Computed values

Formula	Case	Functional	Remark	Hf-Ge distance at the transition state (a bond that the reaction forms) [Å]	N-Ge distance at the transition state (a bond that the reaction forms) [Å]	Hf-N distance at the transition state (a bond that the reaction breaks) [Å]	Lower bound on the transition state's imaginary frequency [cm-1]
adsorbate-free Ge(100) reconstructed p(2×2) with buckled dimers	reaction Hf(NEtMe)4 → Hf(NEtMe)3* + NEtMe* (dissociative adsorption), A = 1.28 nm² per surface cell	r²SCAN+rVV10	crowded by its periodic images	2.83	1.94	3.17	33